vdW-DF-C09 predicts that the Sn_{Hf} defect in CdI2-type HfTe2 (1 of 9 replaced) has a DOS within ~0.4 eV of EF of 0.292 states/eV per atom.

HSE06 gives the (110) face of tetragonal VMoRu (P4/nmm) (8.5 Å thick film) a workfunction of 4.62 eV.

TM predicts that the (100) face of orthorhombic YPd3Au4 (Immm) (9.9 Å thick film) (remark: doubtful: it includes the strain energy of another functional's geometry) has a specific surface energy of 1.67 J/m2.

r²SCAN predicts that the (110) face of half-Heusler TiIrAs (8.3 Å thick film) has a specific surface energy of 1.90 J/m2.

PBEsol predicts that the (110) face of cubic Ni2CuSb (Fm-3m) (4.2 Å thick film) has a workfunction of 4.61 eV.

HSE06 predicts that the P_{O} defect (site 1 of 2) in rhombohedral Ni2FeTaO6 (R3) (1 of 24 replaced) (remark: doubtful) has a calculated widest band gap in the vicinity of the Fermi level of 1.513 eV.

PBEsol predicts that the (110) surface of TaNbMo2 (P4/mmm) (9.0 Å film) has a DOS within ~0.2 eV of EF of 0.920 states/eV per atom.

HSEsol gives the (001) face of monoclinic NiCu2Sn4 (C2/m) (10.3 Å thick film) a workfunction of 4.41 eV.